First-principles data

At the rev-vdW-DF2 level, PdPb2 (100) (I4/mcm) (6.9 Å film) shows a density of states within about 0.2 eV of the Fermi energy of 0.359 states/eV per atom.

At the PBEsol level, BaCaAg2Zn2 (11-20) (P-3m1) (4.7 Å film) (remark: doubtful) shows a density of states within about 0.2 eV of the Fermi energy of 0.729 states/eV per atom.

At the BLYP level, CoNi3Si4 (010) (Pmc2_1) (11.3 Å film) shows a density of states within about 0.2 eV of the Fermi energy of 0.387 states/eV per atom.

At the PBEsol level, the (10-10) surface of Fe6SiGe2 (P-62m) (11.2 Å film) shows a density of states within about 0.2 eV of the Fermi energy of 0.765 states/eV per atom, a spin polarization P close to the Fermi level of -58.74 % and a largest atomic spin magnetic moment of 2.502 μ_B.

At the r²SCAN level, the (10-11) surface of Mn3Sb2 (R-3m) (13.4 Å film) shows a density of states within about 0.2 eV of the Fermi energy of 0.520 states/eV per atom, a spin polarization P close to the Fermi level of -22.06 % and a largest atomic spin magnetic moment of 4.189 μ_B.

According to HSE12s, W4Mo4Cr (010) (Fmmm) (9.3 Å film) (remark: doubtful) has a density of states within about 0.2 eV of the Fermi energy of 0.479 states/eV per atom.

At the optPBE-vdW level, Co2Ni2Cu (10-10) (P-3m1) (8.5 Å film) shows a density of states within about 0.2 eV of the Fermi energy of 1.094 states/eV per atom, a spin polarization P close to the Fermi level of -68.26 % and a largest atomic spin magnetic moment of 1.869 μ_B.

According to LDA, VW2 (I4/mmm) has a density of states within about 0.2 eV of the Fermi energy of 0.426 states/eV per atom and an average electron speed at the Fermi level of 7.342 10⁵ m/s.

At the MS-PBEl level, tetragonal VIr shows a density of states within about 0.2 eV of the Fermi energy of 1.043 states/eV per atom and an average electron speed at the Fermi level of 4.462 10⁵ m/s.

At the HSE06 level, Ti3SiO (110) (Cmcm) (6.0 Å film) shows a density of states within about 0.2 eV of the Fermi energy of 0.506 states/eV per atom.

At the r²SCAN level, a film with its surfaces parallel to the (110) planes of CrMnAl2 (about 10 Å thick) shows a density of states within about 0.2 eV of the Fermi energy of 0.629 states/eV per atom.

According to r²SCAN, CrCo2 (001) (Cmcm) (9.8 Å film) (remark: doubtful) has a density of states within about 0.2 eV of the Fermi energy of 0.979 states/eV per atom, a spin polarization P close to the Fermi level of -28.38 % and a largest atomic spin magnetic moment of 2.986 μ_B.